1. hydroxylated monoclinic HfO₂(1̄11) with terminal and bridging OH densities of 2.3 and 2.3 nm⁻² respectively, loss peak (mostly the O-H stretch of OH bonded to Hf) in the infrared difference spectrum (after less before, reacting groups only, field normal to the surface, 20 cm-1 line width) of the step O-H* + MoOCl4 → O-MoOCl3* + HCl, 1.3 nm² cell: r2SCAN+rVV10 (remark: not checked against measurements; other bonds also changed, which the equation doesn't show; the product may have lower forms) IR int. loss (normalized per cell, height-matched single line) 13 km/mol
2. α-cristobalite SiO₂(101) with a single-silanol density of 4.9 nm⁻², loss peak (mostly the O-H stretch of hydrogen-bonded OH bonded to Si) in the infrared difference spectrum (after less before, reacting groups only, field normal to the surface, 20 cm-1 line width) of the step O-HfCl3* + NH3 → O-HfCl2(NH2)* + HCl (earlier: HfCl4 binds at O-H and loses Cl as HCl), 1.6 nm² cell: r2SCAN+rVV10 (remark: not checked against measurements; the product may have lower forms) IR int. loss (normalized per cell, height-matched single line) 110 km/mol
3. Si0.5Ge0.5(100), with OH on each dimer's Si and H on its Ge, on alternate sides of the row, loss peak (mostly the Ge-H stretch of GeH bonded to Ge and two Si) in the infrared difference spectrum (after less before, reacting groups only, field normal to the surface, 20 cm-1 line width) of the step O-H* + Hf(NMe2)4 → O-Hf(NMe2)3* + HNMe2, 1.2 nm² cell: r2SCAN+rVV10 (remark: not checked against measurements; one random arrangement of the alloy; the product may have lower forms) IR int. loss (normalized per cell, height-matched single line) 33 km/mol
4. β-Si₃N₄(0001) with 6.0 OH/nm² and 6.0 NH/nm², loss peak (mostly the O-H stretch of hydrogen-bonded OH bonded to Si) in the infrared difference spectrum (after less before, reacting groups only, field normal to the surface, 20 cm-1 line width) of the step O-H* + HfCl4 → O-HfCl3* + HCl, 1.5 nm² cell: r2SCAN+rVV10 (remark: not checked against measurements; the product may have lower forms) IR int. loss (normalized per cell, height-matched single line) 14 km/mol